Calculated properties

Calculations on a substitutional osmium impurity at the gallium site in gallium nitride (Q = 0, S = 1/2, point group ~Cs) with r2SCAN on HSE06 geometries yield a total net spin on gallium atoms of 0.11 electrons, a total net spin on nitrogen atoms of 0.29 electrons and a total net spin on osmium atoms of 0.60 electrons.

With r2SCAN on HSE06 geometries, we obtain for a defect pair of a substitutional silicon impurity at the gallium site and a substitutional nitrogen impurity at the phosphorus site in gallium phosphide (Q = 0, S = 1/2, point group ~Cs) (remark: probably depends on the cell's size) a total net spin on gallium atoms of 0.44 electrons, a total net spin on nitrogen atoms of 0.08 electrons, a total net spin on phosphorus atoms of 0.37 electrons and a total net spin on silicon atoms of 0.11 electrons.